DFT results

Crystal  Space group  System  Theory  Remark  Result
CoPt3Al4  R3  -  r2SCAN-L  -  electronic density of states near the Fermi level (within about 0.2 eV) 0.609 states/eV per atom
Nb3 Zn1  Pm-3n  -  GGA-PBEsol  -  theoretical bandgap energy 0.00 eV
Ni5 Pt1  P4/mmm  -  GGA-PBEsol  -  theoretical bandgap energy 0.00 eV
Al1 Ta1  P4/nmm  -  r²SCAN  -  electronic density of states near the Fermi level (within about 0.2 eV) 0.568 states/eV per atom; mean carrier speed at the Fermi energy 5.181 10⁵ m/s; free-carrier plasma energy averaged over all directions 5.168 eV; Drude plasma frequency for light polarized in the basal plane 5.400 eV; Drude ħω_p (c-axis component) 4.671 eV; mean ρ0 × λ over crystal directions 10.79 10⁻¹⁶ Ω m²
Mg3 Rh4 Ti1  P4/mmm  -  LDA  -  atomic volume 14.0 A^3/atom
Nb1 Pt1 Se8 Sn2  P2/m  -  LDA  doubtful: it relaxed to a cell whose proportions differ from the given one's by over 8%  atomic volume 23.0 A^3/atom
Yb4Sb2O  I4/mmm  on the lattice of Eu4Sb2O  HSE06  doubtful  theoretical direct gap Eg,dir 1.173 eV
Zn4S3Te  Cm  -  N12  -  atomic volume 21.3 A^3/atom
Co1 Cr1 Ge1  P63/mmc  -  PET-OMat-S (machine-learned potential)  -  lowest zone-center optical phonon frequency (negative if imaginary) 116.5 1/cm
I2 O1 Sr2  Ibam  -  r2SCAN+D3(BJ)  -  theoretical bandgap energy 3.81 eV
Co1 Mn1 Ni1 Pt1  Pmmm  -1.5% equibiaxial strain in (001)  HSE06  without LO-TO splitting  ω_max(Γ) 260 1/cm
La2SnSe4  C2/m  -  BLYP  -  E_form -1.59 eV/atom
Ag4TiS4  I-42m  -  GGA-PBEsol  -  elastic stiffness coefficient c33 55.76 GPa; elastic stiffness coefficient c44 7.57 GPa; highest phonon frequency at q = 0 for the cell used in the calculation 387.1 1/cm; Poisson's ratio (Hill) 0.381; polycrystalline longitudinal sound velocity 3.779 km/s; shear sound speed (polycrystalline) 1.655 km/s
Bi2 Co1 O6  P-31m  under uniaxial strain of +2.4% in the [0001] direction, other dimensions fixed  r²SCAN  without LO-TO splitting  ω_max(Γ) 506 1/cm
Al1 Ba2 Ga1  R3m  +1.5% equibiaxial strain in (0001)  LDA  -  atomic volume 37.8 A^3/atom
TiMoN2  P-6  -  r2SCAN+SOC  -  E_form -1.17 eV/atom
Rb2CuAuO4  Amm2  -  SevenNet-l3i5 (machine-learned potential)  -  isotropic shear modulus μ (Hill approximation) 13.61 GPa; isotropic Young's modulus in the Voigt–Reuss–Hill (VRH) scheme 35.72 GPa; highest phonon frequency at q = 0 for the cell used in the calculation 581.1 1/cm; mixing energy relative to RbCuO2 and RbAuO2 in the Cmcm structure 3.111 meV per atom; Poisson's ratio (Hill) 0.312; polycrystalline longitudinal sound velocity 3.237 km/s
Br5 Cs2 I1 Zr1  I4mm  -  DD-RSH-CAM  -  theoretical bandgap energy 4.92 eV
SnBi3  Pmm2  -  GGA-PBEsol  -  lowest zone-center optical phonon frequency (negative if imaginary) 14.13 1/cm
Cl6 Li1 Na2 Rh1  R3  -0.8% axial strain in the [0001] direction  MACE-MPA-0 (machine-learned potential)  -  atomic volume 24.7 A^3/atom
BaSrCu4O6  C2/m  -  GGA-PBEsol  -  atomic volume 13.9 A^3/atom
Cd4 Mg3 S5 Se2  R3m  -  MACE-MPA-0 (machine-learned potential)  -  bulk modulus B 49 GPa
As2 H2 K3 Rb1 Zn2  Pm  -  r²SCAN  -  atomic volume 26.4 A^3/atom
B1 Mg1 N2 Na1  I-4m2  -1.5% axial strain in the [001] direction  r²SCAN  -  atomic volume 14.7 A^3/atom